Compound, Space group, expt., Theory, Result
manganous carbonate, No. 13, "MnCO3 (hexagonal, R-3c): density = 3.7 g/cm³ (298 K)", r2SCAN+U, density 3.56 g/cm³; energy above competing phases 35 meV/atom
chalcopyrite CGSe, -, "density = 5.45 g/cm³ (chalcopyrite), cohesive energy = 3.456 eV per atom (mass spectrometry)", r2SCAN+rVV10, density 5.62 g/cm³; energy above competing phases -39 meV/atom; cohesive energy 3.70 eV/atom